Calculated properties

DFT-PBEsol predicts that Ca₂Au₅Al₂ in P4/mmm (-1% biaxial strain in the (100) plane) (remark: doubtful) has a mean density of states in a window of roughly ±0.2 eV centred on E_F of 0.419 states/eV per atom.

rev-vdW-DF2 predicts that ordered GeSe₀.₅Te₀.₅ in P2₁/m (+3.38% shear strain between [100] and [010]) has an E_strain of 4.808 meV atom⁻¹ and a tangential stress of 1.773 GPa.

DFT-PBEsol predicts that Cs₂Rb₂HgSb₂ in R3̄m (-2% biaxial strain in the (0001) plane) has an electron effective mass m* of 0.27 mₑ.

PET-OMat-S (machine-learned potential) gives KFeO₆I in P312 (at 5 GPa) a mean atomic volume of 14.2 Å^3/atom.